When Fe3NiN [Pm-3m] is calculated with DFT (PBEsol), the enthalpy of formation is -0.13 eV per atom.